DFT results

## loss of the acetylacetonate ligand from Al(acac)I2* giving AlI2* + acac* on Al-terminated NiAl(100), acac: acetylacetonate
rev-vdW-DF2 results
remark: this method puts whole depositions too far uphill; an adsorbate has partly split
reaction energy for separately adsorbed reactants and products: 0.12 eV

## reaction SiH2I2* → SiHI2* + H* on Si-terminated IrSi(011) (axes b < a < c) precovered with 2.5 CH2CHCH2 per nm², 1.57 nm² cell
r2SCAN+rVV10//rev-vdW-DF2 results
remark: not checked against measurements; it may split as it lands; the layer rearranges into a higher form than its reference, and a lower one may exist
reaction energy for separately adsorbed reactants and products: -1.97 eV

## Ge-terminated Si(001)-2×1, otherwise clean, reaction CH2* → CH* + H* (decomposition of an adsorbed fragment; the group's H moves to a surface Ge atom that is three or more bonds from its site) bridging neighbouring atoms of two dimers in one row (Ge and Ge), 2.36 nm² cell
rev-vdW-DF2//r2SCAN+rVV10 results
remark: not checked against measurements; the surface rearranged as it relaxed
reaction energy (to the product, at the best site found): 0.29 eV

## pristine TiN(100) surface, etch step *Ti + *NH2 + HBr(g) → *Ti-Br + NH3(g) (HBr turning NH2 into NH3; once the site has reacted with 2 HBr), 1.16 nm² cell
rev-vdW-DF2//r2SCAN+rVV10 results
remark: not checked against measurements; other bonds change too
reaction energy ΔE = E(separated products) − E(separated reactants), best site found: -1.33 eV

## LiF(100), ligand transfer F* + CH3COOH → CH3COO* + HF, which hands CH3COO to a top Li atom (originally bonded to 5 F), 1.18 nm² cell
RPBE//r2SCAN+rVV10 results
remark: not checked against measurements; the ligand ends on another atom
net reaction energy including product desorption, relative to the separated reactants: 0.95 eV

## (0001)-oriented β-Si3N4 covered by NH2 and NH species at respective areal densities of 6.0 and 6.0 per nm², etch step (*N)2(*NH)SiCl + HF(g) + H2O(g) → (*N)2SiClF···*NH2 + H2O(g) (HF adding across the Si-N back bond (to *NH), with H2O as the proton's relay), 1.50 nm² cell
HSE06-D3(BJ)//r2SCAN+rVV10 with a ωB97M-V cluster correction results
remark: not checked against measurements; other bonds change too
energy of the separated products relative to the separated reactants: -0.98 eV

## reaction Hf(CH3O)(MeCp)2(CH3)* → Hf(MeCp)2(CH3)* + CH3O* on Si-terminated HfSi(210) (axes b < c < a)
optB88-vdW//rev-vdW-DF2 results
remark: this method puts whole depositions too far uphill
reaction energy for separately adsorbed reactants and products: 0.05 eV

## AlH2(Me-amd)* → AlH2* + Me-amd* on RuAl(110) (Al/Ru termination), Me-amd: N,N'-dimethylacetamidinate
rev-vdW-DF2 results
remark: this method puts whole depositions too far uphill
reaction energy for separately adsorbed reactants and products: 0.82 eV

## formation of Mo(PF3)* and NH2* from Mo(NH2)(PF3)* on the Mo/N-terminated (001) facet of β-phase Mo2N
rev-vdW-DF2 results
remark: this method puts whole depositions too far uphill
reaction energy for separately adsorbed reactants and products: 0.57 eV

## bond scission in Si3H8* to give SiH3SiH2* and SiH3* on Si-terminated Mo3Si(110) with a pre-existing Br adlayer of 7.4 atoms per nm², 1.35 nm² cell
rev-vdW-DF2 results
remark: not checked against measurements; it may split as it lands; the layer rearranges into a higher form than its reference, and a lower one may exist; an adsorbed state may be short-lived
reaction energy for separately adsorbed reactants and products: 0.66 eV

## ZrCl2_ads + H_ads → ZrCl_ads + HCl_ads on the Al-terminated D023-ZrAl3(110) surface
optB88-vdW//rev-vdW-DF2 results
remark: this method puts whole depositions too far uphill
reaction energy for separately adsorbed reactants and products: 1.98 eV

## the reaction CHCHCHC* + O* → CCHCHC* + OH* on Ir(100)
r2SCAN+rVV10//rev-vdW-DF2 results
remark: not checked against measurements
reaction energy for separately adsorbed reactants and products: -0.34 eV

## amorphous HfO2 network, reaction Hf-O + H2S → Hf-SH + H-O of one molecule with one Hf-O bond, lowest found in a search over such bonds
r2SCAN+rVV10 results
remark: this method missed its lab check on reaction energies; a learned potential made the glass; the search is unsure in glasses with a metal; the attacked bond doesn't fully break
E(product) − E(empty glass) − E(free molecule): 0.03 eV

## Si(100)-2×1 with both atoms of every dimer capped by a single H, reaction Si-H* + Mn(EtCp)2 → Si-Mn(EtCp)* + EtCpH (ligand exchange on a hydrogen-ended surface), 1.18 nm² cell
RPBE//r2SCAN+rVV10 results
remark: not checked against measurements; the gas's spin state is unsure; the path was followed in a higher electronic state
energy change from separated reactants to products still adsorbed on the surface: 0.33 eV

## dissociation of adsorbed HI into adsorbed H and I on Rh(111) with 9.9 preadsorbed CO per nm², 1.01 nm² cell
r2SCAN+rVV10//rev-vdW-DF2 results
remark: not checked against measurements; the layer rearranges into a higher form than its reference, and a lower one may exist; the slab's lower magnetic state isn't used
reaction energy for separately adsorbed reactants and products: -1.25 eV

## reaction Al(iPr-amd)I* → Al(iPr-amd)* + I* on Al/Cu-terminated θ-CuAl2(101), iPr-amd: N,N'-diisopropylacetamidinate
r2SCAN+rVV10//rev-vdW-DF2 results
remark: this method puts whole depositions too far uphill
reaction energy for separately adsorbed reactants and products: 0.14 eV

## reaction Al(iPr-amd)Cl* → Al(iPr-amd)* + Cl* on Al-terminated Ni2Al3(10-11), iPr-amd: N,N'-diisopropylacetamidinate
r2SCAN+rVV10//rev-vdW-DF2 results
remark: this method puts whole depositions too far uphill
reaction energy for separately adsorbed reactants and products: 0.33 eV

## reaction Ti(N(CH3)2)Cl2* → Ti(N(CH3)2)Cl* + Cl* on Si-terminated C49-TiSi2(021) (axes a < c < b)
RPBE//rev-vdW-DF2 results
remark: this method puts whole depositions too far uphill
reaction energy for separately adsorbed reactants and products: -0.24 eV

## amorphous silicon nitride with excess silicon and 13 at.% incorporated H (SiN:H, simulated as Si52N56H16), reaction Si-N + HBr → Si-Br + H-N of one molecule with one Si-N bond, at one 1.74 Å bond picked for a low transition state and for a low product, with the attacked Si bonded to 2 N and 2 Si, and the leaving N to 1 H and 2 Si at angles of 113° and 138° to the bond
r2SCAN on r2SCAN+rVV10 geometries results
remark: the same calculation in r2SCAN+rVV10 missed its lab check on reaction energies; the glass is a bond-switching model; the attacked bond doesn't fully break
E(product) − E(empty glass) − E(free molecule): -0.28 eV

## reaction CO* → C* + O* on Ru/Si-terminated CsCl-type RuSi(110) precovered with 6.2 CO per nm², 0.97 nm² cell
r2SCAN+rVV10//rev-vdW-DF2 results
remark: not checked against measurements
reaction energy for separately adsorbed reactants and products: 0.15 eV

## H-terminated Ge(111) with one H per top-layer Ge atom, etch step (*Ge)3Ge(NH2) + HCl(g) → (*Ge)2GeCl(NH2) + *GeH (HCl breaking the Ge-Ge back bond), 1.25 nm² cell
rev-vdW-DF2//r2SCAN+rVV10 results
remark: not checked against measurements
reaction energy with the separated reactants as the zero of energy: 0.34 eV

## cyclo[CCHCHCHCHCH]* → CHCHCHCHCCH* on W(110)
rev-vdW-DF2 results
remark: not checked against measurements
reaction energy for separately adsorbed reactants and products: -1.36 eV

## Si2H6* splitting into 2 SiH3* on Si-terminated NbSi2(10-12) precovered with 16.3 F per nm², 1.53 nm² cell
r2SCAN+rVV10//rev-vdW-DF2 results
remark: not checked against measurements; the surface itself rearranges; it may split as it lands; the layer rearranges into a higher form than its reference, and a lower one may exist; the layer has a lower arrangement that the search missed; may include a further rebuilding of the surface
reaction energy for separately adsorbed reactants and products: 1.07 eV

## non-crystalline SiOₓ of composition x = 1.5 (Si44O66 cell), reaction Si-Si + H2 → Si-H + H-Si of one molecule with one Si-Si bond, at one 2.41 Å bond picked as typical, with the attacked Si bonded to 4 Si, and the leaving Si to 2 O and 2 Si at angles of 102°, 110° and 118° to the bond
PBE0-D3(BJ) on r2SCAN+rVV10 geometries results
remark: the same calculation in r2SCAN+rVV10 missed its lab check on reaction energies; the glass is a bond-switching model
E(product) − E(empty glass) − E(free molecule): 0.53 eV

## Si2H6(ads) → SiH3SiH2(ads) + H(ads) on NiSi(010) (Ni/Si termination, b < a < c)
r2SCAN+rVV10//rev-vdW-DF2 results
remark: not checked against measurements; an adsorbate has partly split
reaction energy for separately adsorbed reactants and products: -0.91 eV

## 4H-SiC(0001) with one OH on each top Si atom, reaction O-H* + WF6 → O-WF5* + HF (first ligand exchange), 0.98 nm² cell
rev-vdW-DF2//r2SCAN+rVV10 results
remark: not checked against measurements; on the hexagonally stacked one of this polytype's two terraces
overall reaction energy, from separated reactants to separated products: 0.23 eV
energy change from separated reactants to products still adsorbed on the surface: 0.01 eV
product desorption energy: 0.22 eV

## hydrogen-covered germanium (110) surface, reaction Cl(g) + H* → HCl(g) (abstraction by a radical) at a surface Ge atom, 1.36 nm² cell
r2SCAN+rVV10 results
remark: not checked against measurements
overall reaction energy, from separated reactants to separated products: -1.43 eV
energy change from separated reactants to products still adsorbed on the surface: -1.65 eV
product desorption energy: 0.22 eV

## clean Ge(001)-(2×1) apart from the reaction site, reaction CH3* + H* → CH4(g) (recombinative desorption) at facing atoms of two dimer rows (Ge-CH3 and Sn-H), 2.56 nm² cell
r2SCAN+rVV10 results
remark: not checked against measurements
overall reaction energy, products separated: 0.17 eV
surface reaction energy excluding product desorption: 0.07 eV
product desorption energy: 0.10 eV

## SiH3Cl* → SiH2Cl* + H* on the Si-terminated CoSi2(111) surface with 0.7 iPr-DAD/nm² preadsorbed, 1.49 nm² cell, iPr-dad: 1,4-diisopropyl-1,4-diazabutadiene
r2SCAN+rVV10//rev-vdW-DF2 results
remark: not checked against measurements
reaction energy for separately adsorbed reactants and products: -1.41 eV

## surface step TiCl4* + SiI3* → TiCl3* + SiClI3* on the Si/Ti-terminated (0001) face of Ti5Si3
optB88-vdW//rev-vdW-DF2 results
remark: this method puts whole depositions too far uphill; the program warned about an electronic state; an adsorbed state has a lower form, perhaps behind a barrier; a pose with a barely broken bond is lower
reaction energy for separately adsorbed reactants and products: 1.18 eV

## SiCl3CH3_ads → SiCl2CH3_ads + Cl_ads on silicon-terminated Mo5Si3(110)
optB88-vdW//rev-vdW-DF2 results
remark: not checked against measurements
reaction energy for separately adsorbed reactants and products: -1.29 eV

## reaction N2H4* → 2 NH2* on Ru(0001) precovered with 1.9 (MeCp) per nm², 1.59 nm² cell
rev-vdW-DF2 results
remark: not checked against measurements
reaction energy for separately adsorbed reactants and products: -1.89 eV